DFT results

RPA@r2SCAN gives cubic MoCr4Al [F-43m] a heat of formation of -0.01 eV atom⁻¹.
PBEsol gives La4RhCu3 [Pmm2] a heat of formation of -0.27 eV atom⁻¹.
SevenNet-l3i5 (machine-learned potential) predicts that tetragonal Mg2Zr2PdPtIn2 [P-4m2] has a heat of formation of -0.48 eV atom⁻¹.
LDA predicts that Ba3CdO4 [Cmmm] has a heat of formation of -2.35 eV atom⁻¹.
r2SCAN predicts that VGeO4 [I-4] has a heat of formation of -2.07 eV atom⁻¹.
r2SCAN predicts that hexagonal Ta2Co3Si [P63/mmc] has a heat of formation of -0.41 eV atom⁻¹.
LDA predicts that orthorhombic Cu6Pd2Sn3Sb [Pmm2] (remark: doubtful: it includes the strain energy of another functional's geometry) has a heat of formation of -0.01 eV atom⁻¹.
BEEF-vdW gives La8W2Te4SeS [C2/m] a heat of formation of -0.97 eV atom⁻¹.
r2SCAN+D3(BJ) gives orthorhombic PbH3Br [Cmc21] a heat of formation of 0.08 eV atom⁻¹.
WC gives tetragonal HfOs4Zn2Ge [P4/mmm] a heat of formation of -0.03 eV atom⁻¹.
r2SCAN gives tetragonal CaFePdGe2 [I-4m2] (remark: not the ground state) a heat of formation of -0.50 eV atom⁻¹.
r2SCAN gives tetragonal CaCuFeGe2 [I-4m2] (remark: not the ground state; doubtful) a heat of formation of -0.34 eV atom⁻¹.